Calculated properties

SevenNet-l3i5 (machine-learned potential) run on AsKNa2O4 in I-42m finished: formation energy = -1.73 eV/atom
optB86b-vdW run on ordered NiSe0.25Te0.75 in P-3m1, P-3m1 configuration, 25% heteroatomic pairs (remark: doubtful: it includes the strain energy of another functional's geometry) finished: formation energy = -0.19 eV/atom
DFT-PBE run on FeGa12Y4 in Im-3m finished: formation energy = -0.54 eV/atom
revPBE+D3(BJ) run on MgHgS2 in P4/mmm finished: formation energy = -0.89 eV/atom